{"compound": "Cs2PtI6", "space_group": "Fm-3m", "system": "+1.5% biaxial strain in the (111) plane, other dimensions held", "method": "PBEsol", "E(ε) − E(0) [meV per atom]": 1.330, "mean biaxial stress (tension positive) [GPa]": 0.350}
{"compound": "lithium cyanide", "space_group": "Pnma, #62", "system": "+1.2% [001]/[010] shear strain", "method": "PBEsol", "E(ε) − E(0) [meV per atom]": 0.027, "shearing stress (τ) [GPa]": 0.029}
{"compound": "full-Heusler TiCo2Sn", "system": "ε_biax = +1.5% in the (110) plane", "method": "MACE-MPA-0 (machine-learned potential)", "E(ε) − E(0) [meV per atom]": 5.115, "mean biaxial stress (tension positive) [GPa]": 3.813}
{"compound": "Mg6Si2NF", "space_group": "Fm-3m, #225", "system": "+1.6% (111) biaxial strain, out-of-plane dimension fixed", "method": "SG4", "E(ε) − E(0) [meV per atom]": 4.054, "mean biaxial stress (tension positive) [GPa]": 2.661}
{"compound": "CaZn3In", "space_group": "I4mm, #107", "system": "ε_biax = -1% in the (100) plane", "method": "MACE-MPA-0 (machine-learned potential)", "E(ε) − E(0) [meV per atom]": 1.046, "mean biaxial stress (tension positive) [GPa]": -0.785}
{"compound": "CaOF", "space_group": "C2/m, #12", "system": "+3.6% (001) biaxial strain, out-of-plane dimension fixed", "method": "SevenNet-0 (machine-learned potential)", "E(ε) − E(0) [meV per atom]": 16.36, "mean biaxial stress (tension positive) [GPa]": 5.012}
{"compound": "CsNaOsO4", "space_group": "I-4, #82", "system": "+1% [001] uniaxial strain", "method": "r²SCAN", "E(ε) − E(0) [meV per atom]": 0.080, "uniaxial normal stress (compression negative) [GPa]": 0.157}
{"compound": "cubic perovskite potassium nickel trifluoride", "system": "ε_biax = -1.5% in the (001) plane", "method": "SevenNet-l3i5 (machine-learned potential)", "E(ε) − E(0) [meV per atom]": 3.083, "mean biaxial stress (tension positive) [GPa]": -2.514}
{"compound": "Co3Ag4Cu", "space_group": "P2/m, #10", "system": "+1.5% (001) biaxial strain, out-of-plane dimension fixed", "method": "EAM (force field)", "E(ε) − E(0) [meV per atom]": 6.450, "mean biaxial stress (tension positive) [GPa]": 4.582}
{"compound": "Cu3PSe4", "space_group": "Pmn21", "system": "-1% biaxial strain in the (001) plane", "method": "PBEsol", "E(ε) − E(0) [meV per atom]": 1.869, "mean biaxial stress (tension positive) [GPa]": -1.436}
{"compound": "AlGa2N3", "space_group": "Cmc2_1, #36", "system": "-1.5% [001] uniaxial strain", "method": "PET-OMAD-S (machine-learned potential)", "E(ε) − E(0) [meV per atom]": 2.618, "uniaxial normal stress (compression negative) [GPa]": -4.948}
{"compound": "MgHg3S4", "space_group": "R3m, #160", "system": "ε_biax = +0.8% in the (0001) plane", "method": "MS0", "E(ε) − E(0) [meV per atom]": 0.921, "mean biaxial stress (tension positive) [GPa]": 0.812}
{"compound": "cubic potassium tantalate", "system": "+1.5% [110]/[001] shear strain", "method": "LDA", "E(ε) − E(0) [meV per atom]": 0.909, "shearing stress (τ) [GPa]": 1.585}
{"compound": "In6AlAs6P", "space_group": "R3m", "system": "-1% biaxial strain in the (0001) plane", "method": "r²SCAN", "E(ε) − E(0) [meV per atom]": 2.302, "mean biaxial stress (tension positive) [GPa]": -1.363}
{"compound": "Sn2Si5C", "space_group": "I-4, #82", "system": "ε_biax = +3.6% in the (001) plane", "method": "MACE-MPA-0 (machine-learned potential)", "E(ε) − E(0) [meV per atom]": 9.836, "mean biaxial stress (tension positive) [GPa]": 2.186}
{"compound": "W2S2SeTe", "space_group": "P3m1, #156", "system": "-3% (0001) biaxial strain, out-of-plane dimension fixed", "method": "MACE-MPA-0+D3(BJ) (machine-learned potential)", "E(ε) − E(0) [meV per atom]": 26.50, "mean biaxial stress (tension positive) [GPa]": -7.531}
{"compound": "W18O49", "space_group": "P2/m", "system": "-0.75% biaxial strain in the (001) plane", "method": "r²SCAN", "remark": "doubtful", "E(ε) − E(0) [meV per atom]": 2.392}
{"compound": "TiMnCo6", "space_group": "P4/mmm, #123", "system": "+1.5% (001) biaxial strain, out-of-plane dimension fixed", "method": "PET-OMat-S (machine-learned potential)", "E(ε) − E(0) [meV per atom]": 4.896, "mean biaxial stress (tension positive) [GPa]": 3.575}
{"compound": "LaAlS3", "space_group": "R-3c", "system": "-1.5% uniaxial strain along [1-100]", "method": "PET-MAD-S 1.6 (machine-learned potential)", "E(ε) − E(0) [meV per atom]": 1.252, "uniaxial normal stress (compression negative) [GPa]": -1.376}
{"compound": "Sn2GePb", "space_group": "I-42d, #122", "system": "+1.5% [001] uniaxial strain", "method": "SevenNet-0 (machine-learned potential)", "E(ε) − E(0) [meV per atom]": 0.451, "uniaxial normal stress (compression negative) [GPa]": 0.271}
{"compound": "A15 V3Au", "space_group": "Pm-3n", "system": "+1% uniaxial strain along [001]", "method": "CHGNet 0.3.0 (machine-learned potential)", "E(ε) − E(0) [meV per atom]": 0.440, "uniaxial normal stress (compression negative) [GPa]": 0.855}
{"compound": "TaCo2Ni", "space_group": "I-4m2", "system": "+1.5% shear strain between [100] and [001]", "method": "EAM (force field)", "E(ε) − E(0) [meV per atom]": 0.853, "shearing stress (τ) [GPa]": 1.494}
{"compound": "Ba3SrAu2O", "space_group": "C2/m, #12", "system": "+0.5% [010] uniaxial strain", "method": "MACE-MPA-0 (machine-learned potential)", "E(ε) − E(0) [meV per atom]": 0.098, "uniaxial normal stress (compression negative) [GPa]": 0.190}
{"compound": "Ni2AgSn6", "space_group": "C2/m, #12", "system": "+1.5% (001) biaxial strain, out-of-plane dimension fixed", "method": "PET-MAD-S 1.6 (machine-learned potential)", "E(ε) − E(0) [meV per atom]": 3.656, "mean biaxial stress (tension positive) [GPa]": 1.733}